Q: What does r²SCAN give for Ba2S5Zn3 (Cmmm)?
A: The D_calc is 4.143 g/cm^3, the ⟨d_NN⟩ is 2.531 Å, the unit-cell parameter a is 4.977 Å, the b lattice parameter is 24.01 Å, the lattice parameter c is 4.232 Å and the average nearest-neighbor distance at the 4-coordinate Zn site is 2.426 Å.

In the lab, PdO2 (rutile, P42/mnm) shows a density of 7.44 g/cm³ (powder, pycnometric).
Q: What does r²SCAN give for PdO2 (Pa-3)?
A: The D_calc is 6.886 g/cm^3, the ⟨d_NN⟩ is 1.702 Å, the unit-cell parameter a is 5.111 Å and the d_avg (O site to first-shell neighbours) is 1.444 Å.

Task: estimate the GGA-PBEsol result for Ga2O5Pb2 (Ima2).
Answer: D_calc 8.620 g/cm^3, ⟨d_NN⟩ 2.035 Å, unit-cell parameter a 14.85 Å, b lattice parameter 5.810 Å, lattice parameter c 5.661 Å and average distance from Pb to its 7 nearest neighbors 2.602 Å

Q: What does r²SCAN give for Cu2Ni5Pd (I4/mmm)?
A: The D_calc is 9.642 g/cm^3, the ⟨d_NN⟩ is 2.515 Å, the unit-cell parameter a is 5.030 Å, the lattice parameter c is 7.174 Å and the average nearest-neighbor distance at the 12-coordinate Ni site is 2.522 Å.

Task: estimate the r²SCAN result for SbSr (Immm).
Answer: D_calc 4.358 g/cm^3, ⟨d_NN⟩ 3.123 Å, unit-cell parameter a 4.944 Å, b lattice parameter 7.128 Å, lattice parameter c 9.056 Å and d_avg (Sb site to first-shell neighbours) 2.883 Å

Task: estimate the HSE result for PbCd5S6 (R3).
Answer: D_calc 4.947 g/cm^3, ⟨d_NN⟩ 2.560 Å, unit-cell parameter a 7.422 Å, lattice parameter c 20.30 Å and average nearest-neighbor distance at the 4-coordinate S site 2.603 Å

Q: What does r²SCAN give for AlAs2In2Sb (P3m1)?
A: The D_calc is 5.104 g/cm^3, the ⟨d_NN⟩ is 2.588 Å, the unit-cell parameter a is 4.319 Å, the lattice parameter c is 10.64 Å and the average nearest-neighbor distance at the 4-coordinate Sb site is 2.763 Å.

Task: estimate the r²SCAN result for O16Sn3Zr5 (P1).
Answer: D_calc 6.613 g/cm^3, ⟨d_NN⟩ 2.078 Å, unit-cell parameter a 5.094 Å, b lattice parameter 5.236 Å, lattice parameter c 10.06 Å and average distance from Zr to its 7 nearest neighbors 2.163 Å

Q: What does r²SCAN give for AgAlMg2Se4 (I-42m)?
A: The D_calc is 4.070 g/cm^3, the ⟨d_NN⟩ is 2.474 Å, the unit-cell parameter a is 5.996 Å, the lattice parameter c is 11.34 Å and the average nearest-neighbor distance at the 4-coordinate Mg site is 2.571 Å.

Q: What does r²SCAN give for AlGaYZn2 (Imm2)?
A: The D_calc is 5.837 g/cm^3, the ⟨d_NN⟩ is 2.583 Å, the unit-cell parameter a is 4.054 Å, the b lattice parameter is 4.072 Å, the lattice parameter c is 10.90 Å and the average nearest-neighbor distance at the 16-coordinate Y site is 3.256 Å.

Q: What does r²SCAN give for HfN6Ta2Zr3 (P-6m2)?
A: The D_calc is 10.87 g/cm^3, the ⟨d_NN⟩ is 2.236 Å, the unit-cell parameter a is 3.089 Å, the lattice parameter c is 16.60 Å and the average nearest-neighbor distance at the 6-coordinate Zr site is 2.278 Å.

Q: What does r²SCAN give for Al4Ba2Ga3InSr2 (I4mm)?
A: The D_calc is 4.449 g/cm^3, the ⟨d_NN⟩ is 2.943 Å, the unit-cell parameter a is 6.383 Å, the lattice parameter c is 16.15 Å, the average distance from Ga to its 4 nearest neighbors is 2.733 Å and the average distance from In to its 4 nearest neighbors is 2.874 Å.

Task: estimate the GGA-PBEsol result for CuS4W (P2/c).
Answer: D_calc 6.214 g/cm^3, ⟨d_NN⟩ 2.324 Å, unit-cell parameter a 5.019 Å, b lattice parameter 6.810 Å, lattice parameter c 5.876 Å and lattice parameter β (conventional cell) 91.82 degrees

Task: estimate the r²SCAN result for Co2GaZn (Fm-3m).
Answer: D_calc 9.206 g/cm^3, ⟨d_NN⟩ 2.456 Å, unit-cell parameter a 5.672 Å and average nearest-neighbor distance at the 8-coordinate Zn site 2.456 Å

Task: estimate the GGA-PBEsol result for AuInSb2 (Pmm2).
Answer: D_calc 9.806 g/cm^3, ⟨d_NN⟩ 3.051 Å, unit-cell parameter a 3.178 Å and d_avg (Sb site to first-shell neighbours) 3.319 Å

Q: What does GGA-PBEsol give for half-Heusler AlLiSn?
A: The D_calc is 3.902 g/cm^3, the ⟨d_NN⟩ is 2.763 Å, the unit-cell parameter a is 6.381 Å and the average nearest-neighbor distance at the 8-coordinate Sn site is 2.763 Å.